{"compound": "interstitial lithium near the interface between amorphous HfO2 and the underlying amorphous In3GaZn2O8", "system": "0.3 Å into the amorphous In3GaZn2O8 from interface 2, bonded to 4 O + 1 Zn at charge +1", "method": "HSE06", "remark": "one site in one model", "total spin magnetization in charge state +1 [μ_B]": 0.00, "d(Li–O), shortest bond of the Li atom, q = +1 [Å]": 1.911, "IAO charge on the lithium atom (q = +1) [e]": 0.73}
{"compound": "aqueous half-reaction [MoOF(OH)3(H2O)]⁻ + H⁺ + e⁻ → [MoF(OH)4(H2O)]⁻", "method": "PBE0-D3(BJ)/SMD//B3LYP-D4 with no outer waters", "remark": "the same calculation in ωB97M-V/SMD missed its lab check; the method's mean absolute error on like measurements is 0.38 V", "standard reduction potential vs. SHE [V]": -0.59}
{"compound": "zinc-blende gallium(III) arsenide", "system": "substitutional Ir impurity at the Ga site, neutral, 1e20 defects/cm³", "method": "PBEsol (partly with r2SCAN force constants) + T-matrix and Boltzmann transport", "remark": "the same calculation in r2SCAN missed its lab check; rough, as its electronic state depends on the k-points; the force constants are rough; sensitive to a small gap between the defect's levels", "average inverse phonon lifetime due to defects at 0.5 THz [ns⁻¹]": 0.89, "average inverse phonon lifetime due to defects at 1 THz [ns⁻¹]": 160, "average inverse phonon lifetime due to defects at 1.5 THz [ns⁻¹]": 81, "average inverse phonon lifetime due to defects at 2 THz [ns⁻¹]": 68, "average inverse phonon lifetime due to defects at 3 THz [ns⁻¹]": 47, "average inverse phonon lifetime due to defects at 4 THz [ns⁻¹]": 45}
{"compound": "EtOH adsorbed on hydroxylated tetragonal SrTiO3(001), SrO-ended, with 3.3 OH that bridge two Sr and 3.3 lattice OH per nm²", "system": "coverage 0.83 per nm², intact", "method": "HSE06-D3//r2SCAN+rVV10", "remark": "not checked against measurements; the real surface's reconstruction is left out; the surface is metastable, as it has a lower form; at best metastable, as a reacted form is lower in r2SCAN+rVV10", "adsorption energy (negative if bound) [eV]": -1.11}